Computed values

Task: estimate the r2SCAN result for a neutral Ta-site vacancy (next to 1 C and 2 N) in monoclinic Ta4CN (C2/m) (36-atom supercell, referenced to the pure elements).
Answer: defect formation energy 3.2 eV

Task: estimate the PET-OMat-S (machine-learned potential) result for a Bi atom occupying an Ag lattice site in tetragonal Co2AgS4 (I41/amd) (1-in-4 replacement).
Answer: substitution energy 0.4 eV

Task: estimate the TM result for a neutral Fe vacancy in FeCo7 (Fm-3m) (32-atom cell).
Answer: mean density of states in a window of roughly ±0.4 eV centred on E_F 0.952 states/eV per atom, spin polarization P close to the Fermi level -67.59 %, total magnetization of the cell 56.36 μ_B and maximum local spin moment 2.692 μ_B

Task: estimate the WC result for a Ga atom occupying a Zn lattice site (4-fold site) in hexagonal LaZn3N3 (P63/mmc) (1-in-18 replacement) (remark: doubtful: it includes the strain energy of another functional's geometry).
Answer: substitution energy 0.2 eV

Q: What does HISS+SOC give for tetragonal TiNbPdZn (P4mm)?
A: The calculated E_gap is 0.0 eV.

Task: estimate the PBEsol result for a Cd atom occupying an In lattice site (12-fold site) in tetragonal DyCoIn5 (P4/mmm) (1-in-20 replacement) (remark: doubtful).
Answer: total magnetization of the cell 18.37 μ_B

Task: estimate the r2SCAN result for tetragonal CsCuO (I4/mmm).
Answer: Hill-averaged shear modulus G_H 9.59 GPa, VRH Young's modulus 25.76 GPa, elastic constant C11 44.24 GPa, elastic constant C12 19.95 GPa, elastic constant C13 16.83 GPa and elastic constant C33 51.56 GPa

Q: What does LDA give for the (001) surface plane of monoclinic TiNbSi4 (C2/m) (slab thickness = 7.2 Å)?
A: The work function Φ is 4.4 eV.

Q: What does PBEsol give for a Bi atom occupying a Te lattice site (site 2 of 3) in orthorhombic Zn3SeTe2 (Pmm2) (1-in-8 replacement)?
A: The calculated E_gap (HOMO-LUMO) is 0.000 eV.

Task: estimate the vdW-DF2 result for rhombohedral K2TlAsCl6 (R3).
Answer: calculated widest band gap in the vicinity of the Fermi level 2.342 eV and calculated E_gap (HOMO-LUMO) 2.342 eV

Task: estimate the HSE06 result for a neutral Hf-site vacancy in rhombohedral HfTiN2 (R-3m) (calculated in a cell of 28 atoms).
Answer: mean density of states in a window of roughly ±0.4 eV centred on E_F 0.212 states/eV per atom

Q: What does HSE06 give for tetragonal ScGa2AlN4 (P-4m2)?
A: The calculated widest band gap in the vicinity of the Fermi level is 3.495 eV and the calculated E_gap (HOMO-LUMO) is 3.495 eV.

Q: What does LDA give for a C atom occupying a N lattice site in perovskite LaZrNO2 (1-in-8 replacement) (remark: doubtful)?
A: The total magnetization of the cell is 0.274 μ_B and the maximum local spin moment is 0.156 μ_B.

Task: estimate the r2SCAN result for a Cl atom occupying a S lattice site in monoclinic Mg2Cd2STe3 (Pm) (1-in-4 replacement).
Answer: calculated widest band gap in the vicinity of the Fermi level 1.390 eV and calculated E_gap (HOMO-LUMO) 0.000 eV

Q: What does HSE06 give for tetragonal Zr8Bi (I4/mmm)?
A: The calculated E_gap is 0.0 eV.

Task: estimate the LDA result for a Se atom occupying a S lattice site (site 4 of 4) in trigonal TaSn3S8 (P-3m1) (1-in-24 replacement) (remark: doubtful: it includes the strain energy of another functional's geometry).
Answer: substitution energy 0.4 eV